compound & system & functional & remark & result \\
\hline
amorphous phase of GeSe & reaction Ge-Ge + HCl → Ge-Cl + H-Ge of one molecule with one Ge-Ge bond, at one 2.58 Å bond picked for a low transition state, with the attacked Ge bonded to 3 Se and 1 Ge, and the leaving Ge to 1 Se and 2 Ge at angles of 93° and 97° to the bond & transition-state theory on r2SCAN+rVV10 & not checked against measurements; a learned potential made the glass; the attacked bond doesn't fully break; no tunnelling or back reaction & log10(A/s⁻¹) at 900 °C (ZPE term included in A) 13.0 \\
phosphosilicate glass with one P to eight Si (modelled as Si32P4O74) & reaction Si-O + H2S → Si-SH + H-O of one molecule with one Si-O bond, at one 1.62 Å bond picked for a low transition state, with the attacked Si bonded to 4 O, and the leaving O to 2 Si at an angle of 132° to the bond & transition-state theory on r2SCAN+rVV10 & not checked against measurements; the glass is a bond-switching model; no tunnelling or back reaction & log10(A/s⁻¹) at 25 °C (ZPE term included in A) 13.7; log10 rate coefficient (s⁻¹, molecule already at the bond, 400 °C) 2.7; log10 of the number of reactions per bond per second at 400 °C when equilibrated with the gas at 1 bar -4.0; log10(A/s⁻¹) at 400 °C (ZPE term included in A) 13.0; log10 rate coefficient (s⁻¹, molecule already at the bond, 900 °C) 6.9; log10 of the number of reactions per bond per second at 900 °C when equilibrated with the gas at 1 bar 0.0 \\
amorphous Y2O3 & reaction Y-O + NH3 → Y-NH2 + H-O of one molecule with one Y-O bond, at one 2.19 Å bond picked for a low transition state, with the attacked Y bonded to 6 O, and the leaving O to 3 Y at angles of 113° and 124° to the bond & transition-state theory on r2SCAN+rVV10 & not checked against measurements; a learned potential made the glass; other bonds change too; the attacked bond doesn't fully break; no tunnelling or back reaction & log10(A/s⁻¹) at 25 °C (ZPE term included in A) 15.1; log10(A/s⁻¹) at 400 °C (ZPE term included in A) 14.0; log10(A/s⁻¹) at 900 °C (ZPE term included in A) 13.7 \\
amorphous phase of SrTiO$_{3}$ & reaction Sr-O + H2 → Sr-H + H-O of one molecule with one Sr-O bond, at one 2.59 Å bond picked as typical, with the attacked Sr bonded to 7 O, and the leaving O to 1 Ti and 3 Sr at angles of 89°, 97° and 110° to the bond & transition-state theory on r2SCAN+rVV10 & not checked against measurements; a learned potential made the glass; other bonds change too; reducing the cations instead may be far more favourable; the attacked bond doesn't fully break; no tunnelling or back reaction & log10(A/s⁻¹) at 25 °C (ZPE term included in A) 14.1; log10(A/s⁻¹) at 400 °C (ZPE term included in A) 13.2; log10(A/s⁻¹) at 900 °C (ZPE term included in A) 12.9 \\
amorphous phase of ZrO$_{2}$ & reaction Zr-O + H2S → Zr-SH + H-O of one molecule with one Zr-O bond, at one 1.96 Å bond picked for a low product, with the attacked Zr bonded to 6 O, and the leaving O to 2 Zr at an angle of 146° to the bond & transition-state theory on r2SCAN+rVV10 & not checked against measurements; a learned potential made the glass; other bonds change too; no tunnelling or back reaction & log10(A/s⁻¹) at 25 °C (ZPE term included in A) 14.8; log10(A/s⁻¹) at 400 °C (ZPE term included in A) 13.9; log10(A/s⁻¹) at 900 °C (ZPE term included in A) 13.7 \\
organosilicate glass (SiCOH) with 25% of its bridges as Si-CH$_{2}$-Si (Si$_{32}$C$_{16}$O$_{48}$H$_{32}$ model) & reaction Si-O + H2S → Si-SH + H-O of one molecule with one Si-O bond, at one 1.63 Å bond picked for a low transition state, with the attacked Si bonded to 3 O and 1 C, and the leaving O to 2 Si at an angle of 138° to the bond & transition-state theory on r2SCAN+rVV10 & not checked against measurements; the glass is a bond-switching model; rough, as the saddle's unstable mode wasn't resolved; no tunnelling or back reaction & log10(A/s⁻¹) at 900 °C (ZPE term included in A) 10.8 \\
hydrogenated amorphous silicon-carbon alloy (a-SiC:H) with 42 at.% H (model composition Si$_{40}$C$_{44}$H$_{60}$) & reaction Si-C + CH3OH → Si-OCH3 + H-C of one molecule with one Si-C bond, at one 1.86 Å bond picked as typical, with the attacked Si bonded to 1 H and 3 C, and the leaving C to 4 Si at angles of 95°, 104° and 109° to the bond & transition-state theory on r2SCAN+rVV10 & not checked against measurements; the glass is a bond-switching model; no tunnelling or back reaction & log10(A/s⁻¹) at 900 °C (ZPE term included in A) 13.2 \\